Within PET-OMAD-S (machine-learned potential), chalcopyrite MgSb₂Si is found to have a mean atomic volume of 30 Å³ per atom.

Al₂O₆PbTi [I4̄2m] (under 20 GPa) was studied in DFT-PBEsol, where its directional harmonic mean hole mass ⟨1/m_h*⟩⁻¹ equals 0.713 m₀.

Within DFT-PBE, AsS₃Sb₃ [R3m] (in the unit cell of Tl₃AsS₃) is found to have a theoretical lowest direct bandgap of 1.166 eV.

Br₄Cd₃Cl₂ [P1̄] (biaxial ε_∥ = -2.4%, (100) plane) was studied in rev-vdW-DF2, where its effective mass of electrons equals 0.28 m₀.

SiTa [Fm3̄m] was studied in RPBE, where its theoretical band gap E_g equals 0.0 eV.

C₅NbSi₄ [I4̄m2] was studied in DFT-PBE, where its mean atomic volume equals 11 Å³ per atom.

Within DFT-PBEsol, Ge₂HfO₆Ti [Amm2] is found to have a mean atomic volume of 13 Å³ per atom.

Within PET-OMAD-S (machine-learned potential), a 2D form of dibismuth tritelluride (biaxial strain ε_∥ = +2.25%) is found to have an E(ε) − E(0) of 5.624 meV atom⁻¹ and a mean normal membrane stress (tension positive) of 1.167 N/m.